Calculated properties

[PBEsol] Pt₂Si [#139]: density of states within about 0.2 eV of the Fermi energy = 0.249 states/eV per atom, average band velocity magnitude at E_F = 10.55 10⁵ m/s, shear modulus (VRH average) = 68.69 GPa, polycrystalline Young's modulus (Hill) = 187.5 GPa, second-order elastic constant C11 = 315.3 GPa, second-order elastic constant C12 = 218.4 GPa